HSE06 hybrid DFT predicts that hexagonal SnMo4PN2 in P-6m2 has an elastic constant C33 of 327.1 GPa, an elastic constant C44 of 72.71 GPa, a Poisson's ratio (Hill average) of 0.331, a longitudinal speed of sound in a polycrystal of 6.132 km/s, a transverse speed of sound in a polycrystal of 3.084 km/s and an elastic Debye temperature of 430.2 K.
B3LYP gives rhombohedral Zn3HgS3Se in R3m an elastic constant C33 of 118.2 GPa, an elastic constant C44 of 24.37 GPa, a Poisson's ratio (Hill average) of 0.300, a longitudinal speed of sound in a polycrystal of 4.327 km/s, a transverse speed of sound in a polycrystal of 2.311 km/s and an elastic Debye temperature of 269.6 K.
DFT (PBEsol) gives MgCd4S5 in I-4 an elastic constant C33 of 73.41 GPa, an elastic constant C44 of 26.24 GPa, a Poisson's ratio (Hill average) of 0.367, a longitudinal speed of sound in a polycrystal of 4.395 km/s, a transverse speed of sound in a polycrystal of 2.014 km/s and an elastic Debye temperature of 233.4 K.
DFT (PBEsol) predicts that rhombohedral In2YCsI6 in R3 has an elastic constant C33 of 12.49 GPa, an elastic constant C44 of 4.54 GPa, a highest zone-centre vibration of the computed cell of 154.8 cm⁻¹ and a Poisson's ratio (Hill average) of 0.428.
r2SCAN meta-GGA predicts that trigonal TiSi2C3 in P3m1 has an elastic constant C33 of 443.6 GPa, an elastic constant C44 of 44.45 GPa, a Poisson's ratio (Hill average) of 0.296, a longitudinal speed of sound in a polycrystal of 9.765 km/s, a transverse speed of sound in a polycrystal of 5.252 km/s and an elastic Debye temperature of 779.2 K.
DFT (PBEsol) predicts that tetragonal Sc2MgCAs in P4/mmm has an elastic constant C33 of 211.1 GPa, an elastic constant C44 of 64.97 GPa, a Drude plasma energy (mean over directions) of 3.529 eV, a Drude plasma energy (in the basal plane) of 3.348 eV, a Drude plasma energy (along c) of 3.865 eV and a resistivity times mean free path, ρλ (mean over directions) of 18.21 10⁻¹⁶ Ω m².
DFT (PBEsol) gives LaBiO2S in I4mm an elastic constant C33 of 120.7 GPa, an elastic constant C44 of 0.36 GPa and a Poisson's ratio (Hill average) of 0.395.
r²SCAN+rVV10 predicts that trigonal Hf3S4Te2 in P-3m1 has an elastic constant C33 of 35.41 GPa, an elastic constant C44 of 9.85 GPa and a Poisson's ratio (Hill average) of 0.220.
DFT (PBEsol) gives tetragonal ScY2MgN in P4/mmm an elastic constant C33 of 156.8 GPa, an elastic constant C44 of 64.64 GPa, a Drude plasma energy (mean over directions) of 2.784 eV, a Drude plasma energy (in the basal plane) of 2.887 eV, a Drude plasma energy (along c) of 2.566 eV and a resistivity times mean free path, ρλ (mean over directions) of 19.44 10⁻¹⁶ Ω m².
DFT (PBEsol) predicts that rhombohedral CrV3Hf2 in R-3m has an elastic constant C33 of 233.4 GPa, an elastic constant C44 of 29.96 GPa, a Poisson's ratio (Hill average) of 0.405, a longitudinal speed of sound in a polycrystal of 4.599 km/s, a transverse speed of sound in a polycrystal of 1.835 km/s and an elastic Debye temperature of 249.1 K.
SG4 gives hR24-WB3 in R-3m an elastic constant C33 of 481.9 GPa, an elastic constant C44 of 280.9 GPa, a Poisson's ratio (Hill average) of 0.178, a longitudinal speed of sound in a polycrystal of 8.017 km/s, a transverse speed of sound in a polycrystal of 5.018 km/s and an elastic Debye temperature of 789.2 K.
DFT (PBEsol) predicts that tetragonal Cd2RuHf3 in P4/mmm has an elastic constant C33 of 141.6 GPa, an elastic constant C44 of 67.36 GPa, a Poisson's ratio (Hill average) of 0.334, a longitudinal speed of sound in a polycrystal of 3.937 km/s, a transverse speed of sound in a polycrystal of 1.966 km/s and an elastic Debye temperature of 245.4 K.
DFT (PBEsol) gives trigonal ScYCTe in P-3m1 an elastic constant C33 of 182.8 GPa, an elastic constant C44 of 73.72 GPa, a Poisson's ratio (Hill average) of 0.249, a longitudinal speed of sound in a polycrystal of 5.577 km/s, a transverse speed of sound in a polycrystal of 3.222 km/s and an elastic Debye temperature of 395.1 K.
rVV10 predicts that tetragonal V3Se2 in I4/mmm has an elastic constant C33 of 68.01 GPa, an elastic constant C44 of 9.18 GPa and a Poisson's ratio (Hill average) of 0.287.
HSE06 hybrid DFT predicts that rhombohedral InPd3Sr2 in R-3m has an elastic constant C33 of 141.5 GPa, an elastic constant C44 of 19.56 GPa, a Poisson's ratio (Hill average) of 0.324, a longitudinal speed of sound in a polycrystal of 3.716 km/s, a transverse speed of sound in a polycrystal of 1.898 km/s and an elastic Debye temperature of 225.1 K.
HSE06 hybrid DFT gives Y5Mg in P-6m2 an elastic constant C33 of 68.44 GPa, an elastic constant C44 of 17.23 GPa, a Poisson's ratio (Hill average) of 0.317, a longitudinal speed of sound in a polycrystal of 3.850 km/s, a transverse speed of sound in a polycrystal of 1.993 km/s and an elastic Debye temperature of 207.7 K.